compound; space group; system; theory; remark; result; experiment
lutetium molybdenum nitride (Lu2MoN4); #62; without spin polarization; r²SCAN; -; "D_calc 8.28 g/cm^3; cohesive energy Ec 6.20 eV atom⁻¹"; -
Sc-Mn-Ni compound Sc6MnNi; #38; without spin polarization; r²SCAN; -; mean atomic volume 20.3 A^3/atom; -
Ca8As5S; #82; -; r2SCAN+rVV10; -; "D_calc 3.50 g/cm^3; energy relative to competing phases 28 meV/atom; cohesive energy Ec 4.09 eV atom⁻¹; N(EF) 0.47 per eV per atom"; -
CaSi2Sb; #4; -; r²SCAN; -; "D_calc 3.52 g/cm^3; energy relative to competing phases 294 meV/atom; cohesive energy Ec 3.75 eV atom⁻¹"; -
Cr2SiO4; Fddd; (111) surface; r²SCAN; -; γ_surf 0.84 J m⁻²; -
iron cobalt boride (Fe3CoB3); #63; -; r²SCAN; -; "D_calc 7.11 g/cm^3; energy relative to competing phases 58 meV/atom; cohesive energy Ec 5.53 eV atom⁻¹; N(EF) 0.55 per eV per atom"; -
TiIn2C; C2; -; r²SCAN; -; E_form -0.47 eV atom⁻¹; -
tantalum carbide (Ta7C); #12; -; r²SCAN; -; magnetization M 0.00 μB per atom; -
ruthenium tungsten oxide (RuWO6); #2; -; r2SCAN+rVV10; -; E_form -1.48 eV atom⁻¹; -
manganese gold niobium sulfide (MnAuNbS4); #74; -; r2SCAN+rVV10; -; theoretical electronic band gap 0.00 eV; -
Li3Cu3Ni2O8; R-3m; start: HSE06; spin-polarised G0W0@HSE06; -; height of the lowest empty d state above the conduction band bottom from one-shot GW on top of HSE06 0.00 eV; -
V2Mn3Ge; Cmmm; -; r²SCAN; -; compression modulus 106 GPa; -
Cs2MnGaO4(OH)4; I-4; -; r2SCAN+rVV10; -; mean atomic volume 16.3 A^3/atom; -
RhZn3Sb3; P-3; no spin; r2SCAN+rVV10; -; mean atomic volume 21.9 A^3/atom; -
NiTeSe5; P1; -; r2SCAN+rVV10; -; "D_calc 5.25 g/cm^3; energy relative to competing phases 40 meV/atom; cohesive energy Ec 3.10 eV atom⁻¹"; -
In2Ge2Te5; #164; -; r2SCAN+rVV10; -; "D_calc 5.75 g/cm^3; energy relative to competing phases 59 meV/atom; cohesive energy Ec 3.10 eV atom⁻¹"; -
indium oxide (In3O4); #14; -; r²SCAN; -; E_form -1.69 eV atom⁻¹; -
Fe3Zn3As4; Im-3m; -; r2SCAN+rVV10; -; "D_calc 7.22 g/cm^3; energy relative to competing phases 289 meV/atom; cohesive energy Ec 3.07 eV atom⁻¹; N(EF) 0.45 per eV per atom"; -
Ba-Cu-Ga compound BaCu3Ga5; #14; -; r²SCAN; -; magnetization M 0.00 μB per atom; -
Hf-Fe compound HfFe3; #166; -; r²SCAN; -; mean atomic volume 13.9 A^3/atom; -
mercuric fluoride (HgF2); #64; (150) face; r²SCAN; perhaps lowered by a distortion; γ_surf 0.41 J m⁻²; -
alpha-molybdenum trioxide; #62; -; r2SCAN+rVV10; -; "D_calc 4.83 g/cm^3; energy relative to competing phases 24 meV/atom; cohesive energy Ec 5.71 eV atom⁻¹"; density = 4.7 g/cm³ (rhombic), cohesive energy = 5.5367 eV per atom (rhombic, 0 K)
scandium tungsten copper carbide (ScWCu2C); #143; -; r²SCAN; the magnetic order is undecided; magnetization M 0.03 μB per atom; -
tetragonal PdO; P42/mmc; -; HSE; -; "theoretical direct band gap 0.97 eV; D_calc 8.21 g/cm^3"; band gap = 0.8 eV, density = 8.3 g/cm³